Ca₅Al₂Bi₆ (Pbam) was studied in r2SCAN+rVV10, where its average QTAIM charge of Ca equals 1.39 e, its average QTAIM charge of Al equals 1.22 e and its average QTAIM charge of Bi equals -1.56 e.

Pd3RhTe6 (R3) was studied in DFT-r2SCAN, where its average QTAIM charge of Pd equals -0.13 e, its average QTAIM charge of Rh equals -0.17 e and its average QTAIM charge of Te equals 0.09 e.

C₁₁H₁₂CoN₂O₄ (P1̄) was studied in r2SCAN+rVV10, where its average QTAIM charge of N equals -1.34 e, its average QTAIM charge of H equals 0.09 e, its average QTAIM charge of Co equals 1.40 e, its average QTAIM charge of C equals 0.48 e and its average QTAIM charge of O equals -1.26 e.

Ba2VF8 (C2/m) was studied in r2SCAN+U, where its average QTAIM charge of Ba equals 1.75 e, its average QTAIM charge of V equals 2.45 e and its average QTAIM charge of F equals -0.74 e.

Within DFT-r2SCAN, Ca₁₁Au₄In₉ (Cmmm) is found to have an average QTAIM charge of Ca of 1.33 e, an average QTAIM charge of Au of -1.42 e and an average QTAIM charge of In of -1.00 e.

Within DFT-r2SCAN, langasite-type BTGS is found to have an average QTAIM charge of Ba of 1.66 e, an average QTAIM charge of Ga of 1.98 e, an average QTAIM charge of Ta of 3.06 e, an average QTAIM charge of Si of 3.30 e and an average QTAIM charge of O of -1.47 e.

K3CePu2S6 (C2/m) was studied in r2SCAN+rVV10, where its average QTAIM charge of K equals 0.80 e, its average QTAIM charge of Ce equals 1.87 e, its average QTAIM charge of Pu equals 1.83 e and its average QTAIM charge of S equals -1.32 e.

Within DFT-r2SCAN, Y₂Ge₂Bi (P4/mbm) is found to have an average QTAIM charge of Y of 1.62 e, an average QTAIM charge of Ge of -1.28 e and an average QTAIM charge of Bi of -0.67 e.

Within DFT-r2SCAN, Y₅Ga₃ (P6₃/mcm) is found to have an average QTAIM charge of Y of 1.42 e and an average QTAIM charge of Ga of -2.36 e.

Within r2SCAN+rVV10, TbScSb (P4/nmm) is found to have an average QTAIM charge of Tb of 1.14 e, an average QTAIM charge of Sc of 0.99 e and an average QTAIM charge of Sb of -2.13 e.

Within r2SCAN+rVV10, YVSe₄ (P1̄) is found to have an average QTAIM charge of Y of 1.94 e, an average QTAIM charge of V of 1.42 e and an average QTAIM charge of Se of -0.84 e.

EuAgMo₂O₈ (I4̄) was studied in DFT-r2SCAN, where its average QTAIM charge of Ag equals 0.86 e, its average QTAIM charge of Eu equals 2.18 e, its average QTAIM charge of Mo equals 2.75 e and its average QTAIM charge of O equals -1.07 e.

Within DFT-r2SCAN, NbPt12In3 (P4/mmm) is found to have an average QTAIM charge of Nb of 1.76 e, an average QTAIM charge of Pt of -0.43 e and an average QTAIM charge of In of 1.12 e.

Within DFT-r2SCAN, FeRhSi (P4/nmm) is found to have an average QTAIM charge of Fe of 0.26 e, an average QTAIM charge of Rh of -0.64 e and an average QTAIM charge of Si of 0.37 e.

HgBeTe2 (P-4m2) was studied in r2SCAN+rVV10, where its average QTAIM charge of Hg equals 0.15 e, its average QTAIM charge of Be equals 1.55 e and its average QTAIM charge of Te equals -0.85 e.

Within r2SCAN+rVV10, C₁₄H₁₄INO (P2₁) is found to have an average QTAIM charge of C of 0.11 e, an average QTAIM charge of H of 0.07 e, an average QTAIM charge of O of -1.21 e, an average QTAIM charge of N of -1.36 e and an average QTAIM charge of I of 0.09 e.

PrNi5 (P6/mmm) was studied in DFT-r2SCAN, where its average QTAIM charge of Pr equals 1.52 e and its average QTAIM charge of Ni equals -0.30 e.

Pd₁₃B₂ (P1̄) was studied in DFT-r2SCAN, where its average QTAIM charge of Pd equals -0.07 e and its average QTAIM charge of B equals 0.46 e.

ZrCoGa₅ (P4/mmm) was studied in DFT-r2SCAN, where its average QTAIM charge of Zr equals 1.34 e, its average QTAIM charge of Co equals -0.56 e and its average QTAIM charge of Ga equals -0.16 e.

KBr₇ (Cmcm) was studied in r2SCAN+rVV10, where its average QTAIM charge of K equals 0.86 e and its average QTAIM charge of Br equals -0.12 e.

C₁₁H₁₁NO₅Zn (P2₁) was studied in r2SCAN+rVV10, where its average QTAIM charge of N equals -1.11 e, its average QTAIM charge of H equals 0.15 e, its average QTAIM charge of Zn equals 1.33 e, its average QTAIM charge of C equals 0.40 e and its average QTAIM charge of O equals -1.24 e.

Within r2SCAN+rVV10, C₁₀H₈Ag₃ClN₂O₄S₂ (C2/c) is found to have an average QTAIM charge of Cl of 3.26 e.

MnZr2S4 (C2/m) was studied in DFT-r2SCAN, where its average QTAIM charge of Mn equals 1.19 e, its average QTAIM charge of Zr equals 1.93 e and its average QTAIM charge of S equals -1.26 e.

SrNiAs₂ (Cmcm) was studied in DFT-r2SCAN, where its average QTAIM charge of Sr equals 1.41 e, its average QTAIM charge of Ni equals -0.06 e and its average QTAIM charge of As equals -0.67 e.